r2SCAN molecular dynamics predicts that one impact of a neutral 25 eV Ar atom on initially clean buckled-dimer Si(100)-p(2×2) with 13.5 F atoms added per nm² (incident along the normal, on a line that passes 1.99 Å from F 0.9 Å above the top and 1.23 Å from F 0.2 Å below the top, slab at 0 K, depths below the host's highest atom, negative above it) (remark: one trajectory, not a mean) has a potential energy change at 311.6 fs of 12.58 eV.
r2SCAN molecular dynamics predicts that one impact of a neutral 8 eV He atom on bare W(100) (incident along the normal, on a line that passes 1.87 Å from W at the top and 1.94 Å from W at the top, slab at 0 K, depths below the host's highest atom, negative above it) (remark: one trajectory, not a mean) has a potential energy change at 0.7 fs of 0.08 eV, a potential energy change at 4 fs of 0.29 eV, a potential energy change at 7.4 fs of 0.81 eV, a potential energy change at 11 fs of 1.92 eV, a potential energy change at 15.1 fs of 3.83 eV and a potential energy change at 21.1 fs of 7.55 eV.
r2SCAN molecular dynamics gives one impact of a neutral 35 eV Ar atom on pristine (-111) facet of m-HfO2 (incident along the normal, aimed at a point 0.1 Å from the highest atom, which is O, on a line that passes 0.10 Å from O at the top and 1.82 Å from Hf 0.9 Å below the top, slab at 0 K, depths below the host's highest atom, negative above it) (remark: one trajectory, not a mean) a potential energy change at 289.2 fs of 13.83 eV.
r2SCAN molecular dynamics predicts that the recoil ejection of GeH2 from the surface of (100) face of Si0.5Ge0.5, 2×1 reconstructed and covered with one hydrogen per dimer atom, after gaining 1.6 HCl units per square nanometer (kick along the outward normal to the group GeH2 as a whole, which has 1 Ge-Ge and 1 Ge-Si bonds to the surface and whose Ge lies 1.82 Å below the highest atom, 1.22 nm² cell at 0 K, one trajectory after a recoil of 5.786 eV) has a potential energy change at 13.99 fs of 0.78 eV, a potential energy change at 29.39 fs of 2.09 eV, a potential energy change at 49.17 fs of 3.38 eV, a potential energy change at 76.61 fs of 4.17 eV, a potential energy change at 117.66 fs of 4.76 eV and a potential energy change at 166.52 fs of 4.53 eV.
r2SCAN molecular dynamics gives one impact of a neutral 4 eV Xe atom on bare Pt(111) surface (incident at 45° from the normal, on a line that passes 1.09 Å from Pt at the top and 1.00 Å from Pt at the top, slab at 0 K, depths below the host's highest atom, negative above it) (remark: one trajectory, not a mean) a potential energy change at 400.6 fs of 0.68 eV and a potential energy change at 442.6 fs of 0.74 eV.
r2SCAN molecular dynamics predicts that the recoil ejection of TiO from the surface of initially bare TiN(100), then modified (N replaced by 2 O: 1.4 per nm²) (kick along the outward normal to the group TiO as a whole, which has 4 Ti-N and 1 Ti-O bonds to the surface and whose Ti lies 1.65 Å below the highest atom, 0.71 nm² cell at 0 K, one trajectory after a recoil of 7.51 eV) has a potential energy change at 170.93 fs of 6.78 eV.
r2SCAN molecular dynamics predicts that one impact of a neutral 25 eV Ar atom on bare Ge(100), with buckled dimers (p(2×2)) (incident along the normal, on a line that passes 0.78 Å from Ge 3.0 Å below the top and 1.28 Å from Ge 4.4 Å below the top, slab at 0 K, depths below the host's highest atom, negative above it) (remark: one trajectory, not a mean) has a potential energy change at 1.2 fs of -0.03 eV, a potential energy change at 7.1 fs of -0.01 eV, a potential energy change at 13 fs of 0.15 eV, a potential energy change at 19 fs of 0.73 eV, a potential energy change at 25 fs of 2.48 eV and a potential energy change at 31.5 fs of 6.55 eV.